Simulation summary

* CsNa2As (R-3m): MS-PBEl harmonic average of the effective mass of holes over crystal directions 0.317 mₑ
* SnSi2 (P3m1, No. 156), +3.6% biaxial strain in the (0001) plane: r²SCAN0 (remark: doubtful) calculated Eg 0.9 eV
* InCu4Fe (F-43m, No. 216): r²SCAN (remark: not the ground state) E_f 0.1 eV/atom
* SrPb2S3 (P-3m1, No. 164): WC E_f -1.2 eV/atom